First-principles data

When NbI3 (space group C2/c) is calculated with r2SCAN+rVV10 (remark: has imaginary modes; without LO-TO splitting), the highest phonon wavenumber at q = 0 (without LO–TO splitting) is 197 1/cm.